Calculated properties

| formula | theory | remark | thermodynamic energy threshold E_thr at 0 K [eV] |
|---|---|---|---|
| the gas-phase ion-pair formation e⁻ + GaPhCl2 → GaPhCl⁺ + Cl⁻ + e⁻ | r2SCAN-D4//ωB97X-D3(BJ) | not checked against measurements | 7.66 |
| the gas-phase dissociative ionization e⁻ + AlCl(OMe) → Al(OMe)⁺ + Cl + 2 e⁻ | CCSD(T)//ωB97X-D3(BJ) | not checked against measurements | 11.67 |
| dissociative electron ionisation of an isolated SnCl₂(CO) molecule giving neutral SnCl(CO), Cl⁺ and 2 outgoing electrons | B2GP-PLYP-D3(BJ)//ωB97X-D3(BJ) | not checked against measurements | 16.77 |
| neutral loss of PF₃ on electron ionization of gaseous RuH(PF₃)₃ (products: RuH(PF₃)₂⁺ + PF₃ + 2 e⁻) | ωB97M-V//ωB97X-D3(BJ) | not checked against measurements | 8.72 |
| S⁻ + Ba channel in DEA to gaseous BaS | B2GP-PLYP-D3(BJ)//ωB97X-D3(BJ) | not checked against measurements | 2.41 |
| dissociative attachment process e + TaCl₅(CO) → Cl + TaCl₄(CO)⁻ in the gas phase | B2GP-PLYP-D3(BJ)//ωB97X-D3(BJ) | not checked against measurements | 0.89 |
| the gas-phase dissociative ionization e⁻ + BFBr2 → BFBr + Br⁺ + 2 e⁻ | ωB97M-V//ωB97X-D3(BJ) | not checked against measurements | 16.03 |
| dissociative attachment process e + TaCl₂(OH) → Cl + TaCl(OH)⁻ in the gas phase | B2GP-PLYP-D3(BJ)//ωB97X-D3(BJ) | not checked against measurements; a ground state's spin is unsure | 3.84 |